Simulation summary

Calculations on Ge$_2$VBr$_6$ (C2/m, No. 12) with r²SCAN+U+rVV10 yield a site moments (V) of 2.59 μB.
With DFT (r2SCAN), we obtain for MnCo$_3$ (Pmmn, No. 59) a field gradient Vzz (Mn) of 0.47 ×10²¹ V/m², a field gradient's asymmetry (Mn) of 0.94, a quadrupole coupling size (Mn) of 3.76 MHz and a highest NQR line (Mn) of 1.00 MHz.